First-principles data

When the (10-10) trigonal La2Pd6Zn surface [#164] (9.9 Å film) is calculated with PET-OMAD-S (machine-learned potential), the surface energy is 1.20 J/m2. We ran vdW-DF2 on the (10-11) trigonal YAlSi2 surface [#164] (16.9 Å film) (remark: doubtful: it includes the strain energy of another functional's geometry) and found that its surface energy is 1.01 J/m2. When the (100) monoclinic Cu5Ge surface [#12] (11.4 Å film) is calculated with DFT (r2SCAN), the surface energy is 1.53 J/m2. When the (110) monoclinic Ta8Nb3 surface [#12] (8.9 Å film) is calculated with hybrid DFT (HSE06) (remark: doubtful: it includes the strain energy of another functional's geometry), the surface energy is 2.70 J/m2.